Calculated properties

crystal & space group & system & functional & calculated band gap [eV] & observed \\
\hline
AsBaMg$_2$Sb & P3m1 & - & GW (G₀W₀@HSE06) & 1.71 & - \\
Hf$_2$SnN (hafnium tin nitride) & P6$_3$/mmc & with the lattice vectors of Hf$_2$GeN & HSE06 & 0.00 & - \\
BaAuInGe2 & I4mm & on the lattice of BaAuAlGe2 & HSEsol+SOC & 0.00 & - \\
PdNiSi$_2$ (palladium nickel silicide) & P4/mmm & with the lattice vectors of PdNiGa$_2$ & HISS & 0.00 & - \\
intermetallic V$_3$Mo$_5$ & P4/mmm & - & LDA & 0.00 & - \\
GeO$_4$Si & Cmmm & [001]–[100] shear strain: +4.5% & HSE06 & 5.24 & - \\
In3Ga4P6As & R3m & - & DSH & 1.64 & - \\
Cd$_2$Se$_3$TeZn$_2$ & Pm & - & M06-HF & 6.29 & - \\
AlB2N3 & Imm2 & at 10 GPa & LDA & 2.96 & - \\
NiCuZnAl & Cmm2 & - & WC & 0.00 & - \\
L12 Rh$_3$V & - & uniaxial [001] strain of -2.4% & optB88-vdW & 0.00 & - \\
K$_2$Li$_2$TiSe$_4$ (potassium lithium titanium selenide) & C222 & - & RS-DDH+SOC & 3.40 & - \\
Mg2Cd2ZnSe5 & Imm2 & - & CAM-B3LYP+SOC & 4.68 & - \\
MgWRh2 & P4/mmm & +3% biaxial strain in the (100) plane & HSE06 & 0.00 & - \\
CdSiF6 & R-3 & +2% biaxial strain in the (10-10) plane, other dimensions held & GLLB-SC & 9.16 & - \\
AgBrCl & P21/m & - & PBEsol & 0.00 & - \\
intermetallic CuAl & P4$_2$/mmc & - & LDA & 0.00 & CuAl (body-centered orthorhombic): band gap 0 eV (metallic, no gap) \\
B2BrI5 & Pm & - & r2SCAN+D3(BJ) & 2.93 & - \\
Rb4AlGa3Si2Ge2 & Imm2 & - & HSE06 & 0.54 & - \\
ClSeTl$_3$ & C2/m & with the lattice vectors of Tl$_3$SCl & r2SCAN+rVV10 & 0.26 & - \\
MgPbSnSe$_3$ (magnesium lead tin selenide) & P3m1 & - & HSE06 & 0.52 & - \\
Ag$_2$CdSnTe$_4$ (silver cadmium tin telluride) & I$\bar{4}$2m & - & r2SCAN+SOC & 0.00 & - \\
Al$_2$InP$_2$Sb & P3m1 & biaxially strained by +3.6% in the (0001) plane, cell otherwise fixed & HSE06 & 0.24 & - \\
Br$_5$Cs$_2$STa & I4mm & - & DD-r2SCANH & 4.17 & - \\